Computed values

When a surface Hf atom (bonded to 6 O, and to S of the adsorbate; 3.3 Å below the adsorbate-free surface's top heavy atom) beside intact adsorbed PhSH on amorphous HfO₂ with a surface OH density of 6.7 nm⁻² (adsorbate coverage of 0.84 per nm²) is calculated with r²SCAN ΔSCF on r²SCAN+rVV10 geometries (remark: its lab check passed, but had no case like this; one small patch, and a learned potential made the glass; its calibration, in a metal, may not carry over; less sure for a transition metal in a compound), the Hf 4f7/2 core-electron binding energy (CEBE) from the adsorbate-free substrate's vacuum level on a scale anchored to one measured line is 20.77 eV.